Ru(chd)(CO)3 adsorbed on Al-terminated RuAl(100) precovered with 14.9 Al per nm², 1.61 nm² cell, chd: 1,3-cyclohexadiene; rev-vdW-DF2 (remark: this method missed its lab check on clean surfaces; the surface itself rearranges; the layer is metastable; it binds differently on the clean surface); E_ads − E_ads(clean surface), positive if weaker 0.21 eV
clean Co(0001) single-crystal surface, ordered monolayer of the alcohol C8H18O (R-OH → RO* + ½ H2, R = octyl), packing density 3.81 molecules/nm², 1 per supercell; optB88-vdW on rev-vdW-DF2 geometries (remark: not checked against measurements; noisy by about 0.05 eV); φ (uncoated substrate) 5.23 eV
Ni in place of one Rh atom 2.2 Å below the stepped Rh(211) surface; rev-vdW-DF2 (remark: this method missed its lab check on pure metals); substitutional formation energy referenced to ferromagnetic solid Ni and to solid Rh 0.06 eV; ΔE_seg (this site minus the equivalent site at 4.5 Å depth) -0.16 eV
the reaction WCl6* + Si* → WCl5* + SiCl* on W(110); harmonic transition-state theory on rev-vdW-DF2 (remark: this method missed its lab check on barriers; the path may rise further; only an estimate, as no saddle converged); log10 of the forward reaction rate per site in s⁻¹ at unit coverages and 200 °C 10.0; log10 of the forward reaction rate per site in s⁻¹ at unit coverages and 300 °C 10.4; log10 of the forward reaction rate per site in s⁻¹ at unit coverages and 400 °C 10.7; log10 of the reverse rate constant in s⁻¹ at 300 °C, per site at unit coverages -17.9